PET-OMat-S (machine-learned potential) gives the Ba_Rb defect in Rb₂ZrBr₆ (space group I4/m) (1-in-8 replacement) a ΔE_sub of -1.15 eV.